DFT results

Crystal, System, Method, Remark, "Franck–Condon (vertical) charge transition level, -2 → -3, above the In0.5Ga0.5As valence band edge [eV]", Relaxation energy after the vertical transition from charge -2 to -3 [eV], "Franck–Condon (vertical) charge transition level, -3 → -2, above the In0.5Ga0.5As valence band edge [eV]", Relaxation energy after the vertical transition from charge -3 to -2 [eV], Mass-weighted structural difference between the equilibrium geometries in charge states -2 and -3 [amu^½ Å]
As vacancy near the pseudomorphic In0.5Ga0.5As/InP(001) interface, "at a depth of 0.8 Å in the In0.5Ga0.5As from interface 1, with 1 Ga + 3 In as nearest neighbors", hybrid DFT (HSE06), one site in one model; one charge is only metastable; not converged with the cell's size; this method missed its lab check; includes rebonding, 1.31, 0.08, 0.88, 0.36, 14.9